First-principles data

SrMg2H6 (P4/mmm) by HSE06 => volume 12.7 Å³/atom
Ba3 O9 Ti1 Zr2 (P-3m1) by HSE06 => calculated band gap 4.09 eV
Ag1 Mn1 Se2 (I-42d) by HSE06 (remark: not the ground state) => density of states within about 0.2 eV of the Fermi level 0.337 states/eV per atom, spin polarisation near the Fermi level -54.55 %, largest spin moment on one atom 4.551 μB
Ca3 Cd2 P4 (C2/m) by LDA => volume 21.0 Å³/atom
Ga2 In2 P3 Sb1 (Cmm2) by r2SCAN => hole mass (harmonic mean over directions) 0.122 m_e
Y3AlGeO8 (Cm) by r2SCAN+rVV10 => volume 12.9 Å³/atom
F4 Ge1 In2 (I4/mmm) by LDA => elastic Debye temperature 252.8 K
Nb1 Zn1 (P4/mmm) by PET-MAD-S 1.6 (machine-learned potential) => volume 15.8 Å³/atom